Simulation summary

Within DFT (PBEsol), Ga4AlN2As3 in R3m, rhombohedral (+1% biaxial (0001) strain at constant perpendicular cell length) (remark: without LO-TO splitting) is found to have a highest-frequency Γ mode without LO–TO splitting of 672 cm^-1.
Within r2SCAN+D3(BJ), AlPS4 in P222, orthorhombic (remark: without LO-TO splitting) is found to have a highest-frequency Γ mode without LO–TO splitting of 601 cm^-1.
Within DFT (PBEsol), Y2WMo in P4mm, tetragonal (remark: without LO-TO splitting) is found to have a highest-frequency Γ mode without LO–TO splitting of 233 cm^-1.
InAl2P3 in Immm, orthorhombic (lattice parameters set to GaAl2P3 values) was studied in r2SCAN meta-GGA (remark: without LO-TO splitting), where its highest-frequency Γ mode without LO–TO splitting equals 380 cm^-1.